HSE predicts that Cs2RuCl5Br (I4mm) (+0.75% uniaxial strain along [100]) has a net moment of 0.22 μB per atom.

HSE gives SrCaNi₂Al₆ (#38) a calculated band gap of 0.00 eV.

PET-OMat-S (machine-learned potential) predicts that Zn₄Se₂STe (#121) has an energy of formation of -0.66 eV per atom.

HSE12s+SOC predicts that Sr₂ZrPt₃Sb₄ (#115) (biaxially strained by -2.4% in the (001) plane) has a calculated band gap of 0.00 eV.

PET-OMat-S (machine-learned potential) gives Nb₂CrFe₃ (#194) a shear modulus (Hill average) of 66.77 GPa, a Young's modulus (Hill average) of 175.9 GPa, an elastic constant C11 of 281.3 GPa, an elastic constant C12 of 133.9 GPa, an elastic constant C13 of 95.02 GPa and an elastic constant C33 of 243.4 GPa.

SCAN predicts that M'-LuTaO4 (P2/c) has a mean electron mass of 1.97 electron masses.

mTASK predicts that PbCuPt₂O₆ (#65) has a net moment of 0.07 μB per atom.

r²SCAN+rVV10 predicts that C₃H₅AuClN (#11) (remark: doubtful) has a mean electron mass of 2.43 electron masses.

GGA-PBEsol gives CsIBr₆ (#12) a longitudinal speed of sound in a polycrystal of 1.938 km/s, a transverse speed of sound in a polycrystal of 1.081 km/s and an elastic Debye temperature of 105.9 K.

rSCAN gives Ca₂AuO₂Cl (#166) (biaxially strained by +1% in the (0001) plane) a mean electron mass of 0.59 electron masses.

LDA predicts that Co₃Rh₅ (#123) (remark: doubtful: it includes the strain energy of another functional's geometry) has an energy of formation of 0.08 eV per atom.

PET-MAD-S 1.6 (machine-learned potential) gives KIF (I4/mmm) an energy of formation of -2.01 eV per atom.

revM06 predicts that BiSeO (#139) has a calculated smallest direct gap of 2.909 eV.

r²SCAN predicts that YPd5Al2 (I4/mmm) has a density of states within about 0.2 eV of the Fermi level of 0.250 states/eV per atom.

PET-OMat-S (machine-learned potential) gives Zr₄RhPdP₂ (#6) a volume of 18.1 Å³ per atom.

PBEsol+DMFT gives FeCoSi (P3m1) a largest lasting moment of a d shell in the paramagnet of 2.351 μB and a largest instantaneous moment of a d shell of 2.598 μB.

PET-MAD-S 1.6 (machine-learned potential) gives Ga₂B₃N₅ (#8) (biaxially strained by +0.75% in the (010) plane) a volume of 7.9 Å³ per atom.

PBEsol+U gives Cd3Zn5S4Se4 (P3m1) a calculated smallest direct gap of 0.710 eV.

r²SCAN predicts that CaIn₂Sb (#123) has a volume of 27.1 Å³ per atom.

PET-MAD-S 1.6 (machine-learned potential) predicts that C3Ge12Si (R3m) has a shear modulus (Hill average) of 50.87 GPa, a Young's modulus (Hill average) of 128.2 GPa, an elastic constant C11 of 151.8 GPa, an elastic constant C12 of 46.22 GPa, an elastic constant C13 of 52.44 GPa and an elastic constant C33 of 204.8 GPa.

MACE-MPA-0 (machine-learned potential) gives CoTi3Cu4 (P4mm) a lowest optical phonon at the zone centre (negative if imaginary) of 94.25 cm⁻¹.

r²SCAN+D3(BJ) gives CH₅NSe₂ (#7) (external pressure of 4 GPa) a volume of 11.7 Å³ per atom.

AM05 predicts that MgBi₂O₆ (#12) has an energy of formation of -1.06 eV per atom.

vdW-DF-cx gives La₂AgSi₂ (#12) a density of states within about 0.2 eV of the Fermi level of 0.611 states/eV per atom.